Computed values

rhombohedral La6WO12 (lanthanum tungsten oxide) in R-3 | r²SCANh | volume per atom 16 Å^3/atom
rhombohedral AsCdGaS in R3m, temperature: 300, mass of: Cd, mass: 200.6 | Boltzmann equation in r²SCAN, with Cd's mass set to 200.6 | coherence fraction κ_C/(κ_P + κ_C) at 300 K from r2SCAN BTE calculations with one element's mass modified 0.00 % | Γ_4ph/Γ_total of heat-carrying phonons at 300 K (r2SCAN, BTE, mass of one element changed) 16.0 % | Λ_50 at 300 K (phonon BTE, r2SCAN, mass of one element changed) 84.9 nm | κ_ph,a (300 K, r2SCAN BTE, modified mass for one atomic species) 13.53 W/mK | b-direction κ_ph at 300 K from the Peierls–Boltzmann equation at the r²SCAN level, with one element assigned a different atomic mass 13.53 W/mK | lattice thermal conductivity along the c axis at 300 K (BTE, r2SCAN, one element's mass modified) 9.73 W/mK
ilmenite-type O3TiZn, carriers: electrons | HSE06 with spin-orbit coupling where it matters, over all directions | electron effective mass m* 3.19 mₑ
hexagonal Mn-Be compound MnBe2 in P63/mmc | r2SCAN meta-GGA | shear modulus μ 154 GPa | elastic modulus 309 GPa